Simulation summary

With r2SCAN+rVV10, we obtain for Fr2Pt3Te4 in No. 69 a Fr-site Vzz of 12.4 ×10²¹ V/m², a ηQ(Fr) of 0.86, a Te-site Vzz of -7.37 ×10²¹ V/m² and a ηQ(Te) of 0.15.